First-principles data

* an isolated pair of neutral Hg and Pb atoms, lowest electronic state found, positive if the Pb end is positive: scalar-relativistic r2SCAN permanent dipole moment (PDM) at R = 1.6 Å -0.02 D, permanent dipole moment (PDM) at R = 1.8 Å -0.32 D, permanent dipole moment (PDM) at R = 2 Å -0.55 D, permanent dipole moment (PDM) at R = 2.2 Å -0.74 D, permanent dipole moment (PDM) at R = 2.4 Å -0.90 D, permanent dipole moment (PDM) at R = 2.6 Å -1.01 D
* an isolated pair of neutral Ti and Mn atoms, lowest electronic state found, positive if the Mn end is positive: scalar-relativistic r2SCAN permanent dipole moment (PDM) at R = 0.5 Å -1.01 D, permanent dipole moment (PDM) at R = 0.6 Å -0.19 D, permanent dipole moment (PDM) at R = 0.7 Å -0.22 D, permanent dipole moment (PDM) at R = 0.8 Å -0.81 D, permanent dipole moment (PDM) at R = 0.9 Å -1.69 D, permanent dipole moment (PDM) at R = 1 Å -2.16 D
* gaseous Al(SiCl3)F2: ωB97X-D3(BJ) magnitude of the dipole moment 0.38 D
* gaseous NbF5(C2H4): PBE0-D3(BJ) permanent electric dipole moment 2.26 D, ε_HOMO -9.35 eV, calculated ΔE_HOMO-LUMO 6.33 eV, zero point energy 170.4 kJ/mol, S° at T = 298 K 426 J/(mol K), harmonic IR peak position of the most intense band 698 cm^-1
* gaseous WO2(CH3O)Cl: ωB97X-D3(BJ) magnitude of the dipole moment 4.02 D
* gaseous GaMe2(iBu): PBE0-D3(BJ) permanent electric dipole moment 0.15 D, ε_HOMO -7.01 eV, calculated ΔE_HOMO-LUMO 6.50 eV, zero point energy 504.0 kJ/mol, S° at T = 298 K 457 J/(mol K), harmonic IR peak position of the most intense band 3113 cm^-1
* H + Ge system (two neutral atoms in free space), positive sign corresponds to δ+ on Ge, lowest electronic state obtained: scalar-relativistic r2SCAN permanent dipole moment (PDM) at R = 1.2 Å -0.89 D, permanent dipole moment (PDM) at R = 1.3 Å -0.64 D
* Cu + Ru system (two neutral atoms in free space), positive sign corresponds to δ+ on Ru, lowest electronic state obtained: scalar-relativistic r2SCAN permanent dipole moment (PDM) at R = 0.7 Å 3.94 D, permanent dipole moment (PDM) at R = 0.8 Å 4.15 D, permanent dipole moment (PDM) at R = 0.9 Å 4.09 D, permanent dipole moment (PDM) at R = 1 Å 3.83 D, permanent dipole moment (PDM) at R = 1.1 Å 3.48 D, permanent dipole moment (PDM) at R = 1.2 Å 3.09 D
* gaseous Ge(thd)2, thd: 2,2,6,6-tetramethyl-3,5-heptanedionato: PBE0-D3(BJ) permanent electric dipole moment 3.54 D, ε_HOMO -6.44 eV, calculated ΔE_HOMO-LUMO 5.17 eV, zero point energy 1482.3 kJ/mol, S° at T = 298 K 826 J/(mol K), harmonic IR peak position of the most intense band 1566 cm^-1
* gaseous Al(NHSiH2NHSiH2OCH(CH3)2)(CH3)2: ωB97X-D3(BJ) magnitude of the dipole moment 3.86 D
* N + Ne system (two neutral atoms in free space), positive sign corresponds to δ+ on Ne, lowest electronic state obtained: scalar-relativistic r2SCAN permanent dipole moment (PDM) at R = 0.3 Å -0.86 D, permanent dipole moment (PDM) at R = 0.35 Å -0.67 D, permanent dipole moment (PDM) at R = 0.4 Å -0.18 D, permanent dipole moment (PDM) at R = 0.45 Å 0.28 D, permanent dipole moment (PDM) at R = 0.5 Å 0.13 D, permanent dipole moment (PDM) at R = 0.6 Å -1.28 D
* Li + K system (two neutral atoms in free space), positive sign corresponds to δ+ on K, lowest electronic state obtained: scalar-relativistic r2SCAN permanent dipole moment (PDM) at R = 0.25 Å 1.38 D, permanent dipole moment (PDM) at R = 0.3 Å 1.20 D, permanent dipole moment (PDM) at R = 0.35 Å 1.07 D, permanent dipole moment (PDM) at R = 0.4 Å 1.00 D, permanent dipole moment (PDM) at R = 0.45 Å 1.06 D, permanent dipole moment (PDM) at R = 0.5 Å 1.20 D
* gaseous RuClBr3, name: tribromochlororuthenium: ωB97M-V without VV10//ωB97X-D3(BJ) permanent electric dipole moment 0.24 D
* gaseous Mo2(C8H18N2)3 (C8H18N2 has SMILES CC(C)[N-]CC[N-]C(C)C), from the crystal with space group C2/c, 2 formula units per primitive cell: rev-vdW-DF2 dipole moment magnitude 0.02 D, mean Mo-N bond length 1.979 angstrom, mean bridged Mo-Mo distance 2.200 Å
* an isolated pair of neutral V and Bi atoms, lowest electronic state found, positive if the Bi end is positive: scalar-relativistic r2SCAN permanent dipole moment (PDM) at R = 1.3 Å -1.47 D, permanent dipole moment (PDM) at R = 1.4 Å -1.15 D, permanent dipole moment (PDM) at R = 1.5 Å -1.00 D, permanent dipole moment (PDM) at R = 1.6 Å -1.63 D, permanent dipole moment (PDM) at R = 1.8 Å -2.51 D, permanent dipole moment (PDM) at R = 2 Å -3.04 D
* gaseous Rh(EtCp)(C2H4)2: PBE0-D3(BJ) permanent electric dipole moment 1.15 D, ε_HOMO -5.62 eV, calculated ΔE_HOMO-LUMO 5.25 eV, zero point energy 656.0 kJ/mol, S° at T = 298 K 474 J/(mol K), harmonic IR peak position of the most intense band 3130 cm^-1